{"formula": "IrPtGe", "sg": "F-43m", "xc": "DFT-PBEsol", "density of states within about 0.2 eV of the Fermi level [states/eV per atom]": 0.317, "mean Fermi velocity [10⁵ m/s]": 9.728, "shear modulus (Hill average) [GPa]": 77.46, "Young's modulus (Hill average) [GPa]": 209.1, "elastic constant C11 [GPa]": 379.9, "elastic constant C12 [GPa]": 158.7}
{"formula": "L21 Co2MnGa", "case": "+4.5% [111] uniaxial strain", "measured": "unstrained Co2MnGa (L21, Fm-3m): ordered moment = 3 μB (for Mn)", "xc": "LAK", "density of states within about 0.2 eV of the Fermi level [states/eV per atom]": 0.945, "mean Fermi velocity [10⁵ m/s]": 2.797, "spin polarisation near the Fermi level [%]": -54.32, "largest spin moment on one atom [μB]": 3.227}
{"formula": "Au1 Cu1 Si2 Sr1", "sg": "I-4m2", "case": "-0.8% [001] uniaxial strain", "xc": "DFT-HSE06", "density of states within about 0.2 eV of the Fermi level [states/eV per atom]": 0.266, "energy relative to the unstrained cell [meV/atom]": 0.377, "uniaxial stress, positive in tension [GPa]": -0.972}
{"formula": "Al2 Ba1 Hg2 Sc1", "sg": "P-3m1", "xc": "SCAN", "density of states within about 0.2 eV of the Fermi level [states/eV per atom]": 0.415}